α-cristobalite SiO2(101) with 4.9 single silanols per nm², reaction La-O-H* + SiCl4 → La-O-SiCl3* + HCl (next cycle's ligand exchange; following O-H* + LaCp3 → O-La(C5H5)2* + CpH and then O-La(C5H5)2* + H2O → O-La(C5H5)(OH)* + CpH and then O-La(C5H5)(OH)* + H2O → O-La(OH)2* + CpH; the grafted La is bonded to two O and two OH of the surface), 1.63 nm² cell
functional: RPBE//r2SCAN+rVV10
remark: r2SCAN+rVV10 missed its lab check on barriers; a lower path may exist; the starting surface has a lower form
E$_{a}$ from an intermediate: 0.37 eV
TS energy relative to isolated reactants: 0.07 eV
reverse reaction barrier, measured from an intermediate: 0.98 eV
overall ΔE‡ including the desorption step (greatest rise from any state to any that follows it): 0.37 eV